Calculated properties

1. InCuF<sub>2</sub>Cl<sub>2</sub> in P4mm: PBE+D3(BJ) DOS near E<sub>F</sub> (about ±0.2 eV) 0.227 states/eV per atom
2. MnNaCs<sub>2</sub>F<sub>6</sub> in Fm-3m: PBEsol DOS near E<sub>F</sub> (about ±0.2 eV) 0.499 states/eV per atom, near-E<sub>F</sub> spin polarization 100 %, maximum local spin moment 3.613 μ_B
3. δ′-NbN in P63/mmc: PBE+rVV10L DOS near E<sub>F</sub> (about ±0.2 eV) 0.211 states/eV per atom, avg. Fermi velocity v<sub>F</sub> 4.357 10⁵ m/s, energy per atom referenced to the WC-type structure 37.08 meV atom⁻¹
4. ReWTe<sub>4</sub> in P-6m2: r²SCAN DOS near E<sub>F</sub> (about ±0.2 eV) 0.562 states/eV per atom
5. α-tungsten diphosphide, uniaxially strained by +1% along [001]: PBE DOS near E<sub>F</sub> (about ±0.2 eV) 0.288 states/eV per atom, energy difference ΔE with respect to the unstrained lattice 1.323 meV atom⁻¹, axial stress under uniaxial loading (tensile positive) 2.873 GPa
6. Ru<sub>3</sub>MnB<sub>2</sub>C<sub>2</sub> in P-6m2: LDA (remark: doubtful) DOS near E<sub>F</sub> (about ±0.2 eV) 0.845 states/eV per atom, near-E<sub>F</sub> spin polarization -3.21 %, maximum local spin moment 0.128 μ_B
7. cerium tritelluride, atomically thin sheet, biaxial in-plane strain ε = -2%: r²SCAN+rVV10 (remark: doubtful) DOS near E<sub>F</sub> (about ±0.2 eV) 0.411 states/eV per atom, near-E<sub>F</sub> spin polarization 56.64 %
8. NbHf in R-3m: PBE DOS near E<sub>F</sub> (about ±0.2 eV) 1.418 states/eV per atom, avg. Fermi velocity v<sub>F</sub> 4.927 10⁵ m/s
9. Ni<sub>2</sub>PdPtSi<sub>4</sub> in Pm, (010)-plane biaxial strain: -1%: LAK DOS near E<sub>F</sub> (about ±0.2 eV) 0.284 states/eV per atom
10. MoCrN<sub>2</sub> in P-3m1, (11-20)-plane biaxial strain: -1.5%: optB88-vdW (remark: doubtful) DOS near E<sub>F</sub> (about ±0.2 eV) 0.663 states/eV per atom, avg. Fermi velocity v<sub>F</sub> 4.399 10⁵ m/s
11. Co<sub>2</sub>NiSi<sub>6</sub> in P-3m1: LDA DOS near E<sub>F</sub> (about ±0.2 eV) 0.227 states/eV per atom
12. NiAs-type CrSb in P63/mmc, +2.4% biaxial strain in the (10-10) plane: SCAN DOS near E<sub>F</sub> (about ±0.2 eV) 0.452 states/eV per atom, avg. Fermi velocity v<sub>F</sub> 4.612 10⁵ m/s, near-E<sub>F</sub> spin polarization 68.76 %, maximum local spin moment 3.229 μ_B; vs expt.: unstrained CrSb (P63/mmc): ordered moment 2.7 μB (for Cr, 298 K, neutron diffraction)
13. hexagonal titanium diboride: LDA DOS near E<sub>F</sub> (about ±0.2 eV) 0.127 states/eV per atom
14. anti-rutile dititanium nitride, +3% [100] uniaxial strain, lateral dimensions fixed: PBE DOS near E<sub>F</sub> (about ±0.2 eV) 0.507 states/eV per atom, energy difference ΔE with respect to the unstrained lattice 9.996 meV atom⁻¹, axial stress under uniaxial loading (tensile positive) 8.352 GPa
15. Nb<sub>2</sub>VGeSi<sub>5</sub> in I4mm: LDA DOS near E<sub>F</sub> (about ±0.2 eV) 0.342 states/eV per atom
16. In<sub>2</sub>Ca in P6<sub>3</sub>/mmc, +2.4% (0001) biaxial strain, out-of-plane dimension fixed: r²SCAN DOS near E<sub>F</sub> (about ±0.2 eV) 0.149 states/eV per atom, mean in-plane stress σ<sub>∥</sub> (positive = tensile) 2.715 GPa